Compound & Space group & Case & Theory & Result & experiment \\
\hline
FeNbAs2Cl2 & P-6m2 & - & PBE+D3(BJ) & calculated bandgap energy 0.00 eV & - \\
ordered Zr$_{0.5}$Ti$_{0.5}$N & R$\bar{3}$m, no. 166 & on the lattice of ZrMoN2 & LDA (VWN) & electronic density of states near the Fermi level (within about 0.2 eV) 0.413 states/eV per atom; mean carrier speed at the Fermi energy 6.314 10⁵ m/s & - \\
orthorhombic ZnGeN$_{2}$ & Pna2$_{1}$, no. 33 & +3% biaxial strain in the (001) plane & LDA & electron effective mass 0.17 m_0 & - \\
CaZrRh$_{6}$Si$_{4}$ & P6/mmm, no. 191 & - & MACE-MPA-0 (machine-learned potential) & enthalpy of formation -0.86 eV atom⁻¹ & - \\
TaIrNi & Pnma, no. 62 & - & PBEsol & bulk modulus K 270 GPa & - \\
PdAgAl$_{4}$ & P4/mmm, no. 123 & - & PET-OMat-S (machine-learned potential) & volume per atom 18.5 Å³ per atom & - \\
SiO2 & P6222 & -1% biaxial strain in the (11-20) plane & HSE06@PBE & calculated bandgap energy 7.56 eV & unstrained SiO2 (phase not stated): band gap 9.0 eV (300 K) \\
RuCo$_{3}$NiSi$_{10}$ & Cm, no. 8 & at 4 GPa & MACE-MPA-0 (machine-learned potential) & volume per atom 13.2 Å³ per atom & - \\
Cu$_{2}$NF & P$\bar{4}$m2, no. 115 & - & PBE+D3(BJ) & enthalpy of formation -0.06 eV atom⁻¹ & - \\
NaBiHfTiO$_{6}$ & F$\bar{4}$3m, no. 216 & - & r2SCAN & volume per atom 12.5 Å³ per atom & - \\
wurtzite AlAs & - & on the lattice of GaAs & r2SCAN & direction-averaged hole mass m$_{h}$ (harmonic mean) 0.329 m_0; VRH shear modulus G 44.12 GPa; E$_{Hill}$ 111.5 GPa; elastic stiffness constant C$_{11}$ 144.1 GPa; elastic stiffness constant C$_{12}$ 53.93 GPa & unstrained AlAs (F-43m): shear modulus 42.4 GPa, Young's modulus 116 GPa \\
NbTeSe & - & sheet & PBEsol & electronic density of states near the Fermi level (within about 0.2 eV) 0.681 states/eV per atom; average two-dimensional elastic modulus E$_{2D}$ 60.59 N/m & - \\